We ran r2SCAN meta-GGA on the dilute limit of La doping in scandium zirconium nitride ScZrN2 (P4/mmm, tetragonal) and found that its solution energy of La on the Sc site is -0.29 eV, its Sc-site substitutional solution enthalpy of La at solute saturation is 1.82 eV and its La_Sc defect relaxation volume ΔV_rel is 12.5 Å³.